DFT results

At the r²SCAN level, YSbTe (P4/nmm) shows a magnetic moment of 0.0 μB/atom. According to r²SCAN+rVV10, Rb2PtI4 (P4/mmm) has a magnetic moment of 0.0 μB/atom. According to r²SCAN, TlYI4 (P21/c) has a magnetic moment of 0.0 μB/atom. According to r²SCAN+U, CrSi2O5 (Pmma) has a magnetic moment of 0.0 μB/atom. According to PBE+U, LiMn2ReO6 (R3) has a magnetic moment of 0.0 μB/atom. At the r²SCAN level, Ni2As (P4/nmm) shows a magnetic moment of 0.0 μB/atom. According to r²SCAN+rVV10, AgBaLaTe3 (Cmcm) has a magnetic moment of 0.0 μB/atom. At the GGA-PBE level, EuPdGa (Pnma) shows a magnetic moment of 0.0 μB/atom. At the r²SCAN level, BiBO3 (Pna21) shows a magnetic moment of 0.0 μB/atom. At the GGA-PBE level, YF3 (Pnma) shows a magnetic moment of 0.0 μB/atom. At the r²SCAN level, La2FeWN5 (P4/mmm) shows a magnetic moment of 0.0 μB/atom. According to r²SCAN, Cs3Pb3Bi (P-1) has a magnetic moment of 0.0 μB/atom. At the r²SCAN level, Co3PtH (Pm-3m) shows a magnetic moment of 1.1 μB/atom. According to r²SCAN, PtAlSb (F-43m) has a magnetic moment of 0.0 μB/atom. At the r²SCANh level, mercuric sulfate (I41/amd) shows a magnetic moment of 0.0 μB/atom. According to r²SCAN+rVV10, NaFeSe2 (C2/c) has a magnetic moment of 0.0 μB/atom. According to r²SCAN+U, Rb2FeO3 (Cmcm) has a magnetic moment of 0.0 μB/atom. According to r²SCAN+rVV10, Rb5Nb4VO15 (P4) has a magnetic moment of 0.0 μB/atom. At the r²SCAN+rVV10 level, NaCoSeCl (P4/nmm) shows a magnetic moment of 0.0 μB/atom. According to r²SCAN+U, MnPa2O6 (Immm) has a magnetic moment of 0.0 μB/atom. According to GGA-PBE, ErScIr4Si4 (P4mm) (remark: 4f moments left out) has a magnetic moment of 0.0 μB/atom. According to r²SCAN+rVV10, PuO2(OH)2·4H2O (P1) (remark: the magnetic order is undecided) has a magnetic moment of 0.1 μB/atom. According to GGA-PBE, LuSF (P-3m1) has a magnetic moment of 0.0 μB/atom. At the r²SCAN+rVV10 level, Rb2PaTaSe6 (Fm-3m) shows a magnetic moment of 0.0 μB/atom.